1. third transition state in the aqueous cleavage of the Si-Si bond of Si(AsH2)(SiH3)(OH)-SiH3 (a cluster model of silicon with arsenic) by HF2⁻, 3 further explicit waters, etchant at 1 mol/L, associative path; at this point: 3 H transfers: ωB97M-V/SMD//B3LYP-D4 IAO partial charge of the central Si 1.20 e, partial charge on the leaving silicon from intrinsic atomic orbital analysis -0.14 e
2. intermediate in the aqueous cleavage of the Si-Si bond of Si(OSiH3)2(SiH3)-SiH3 (a cluster model of silicon under its native oxide) by water, 3 further explicit waters, in pure water, direct path with no adduct; at this point: with the bond broken and a new group on the center: ωB97M-V/SMD//B3LYP-D4 IAO partial charge of the central Si 1.52 e, partial charge on the leaving silicon from intrinsic atomic orbital analysis -0.22 e
3. second transition state in the aqueous cleavage of the Si-C bond of Si(OH)3-CH2SiH3 (a cluster model of SiC or SiCO) by HF, 2 further explicit waters, etchant at 1 mol/L, dissociative path; at this point: Si-F forms and 2 H transfers: ωB97M-V/SMD//B3LYP-D4 IAO partial charge of the central Si 1.85 e, partial charge on the leaving carbon from intrinsic atomic orbital analysis -0.89 e, Wiberg bond order of the Si–F bond being formed 0.08
4. second intermediate in the aqueous cleavage of the Si-Si bond of Si(SiH3)(PH2)(OH)-SiH3 (a cluster model of silicon with phosphorus) by OH⁻, 3 further explicit waters, etchant at 1 mol/L, associative path; at this point: with the bond broken and a new group on the center: ωB97M-V/SMD//B3LYP-D4 IAO partial charge of the central Si 1.19 e, partial charge on the leaving silicon from intrinsic atomic orbital analysis -0.24 e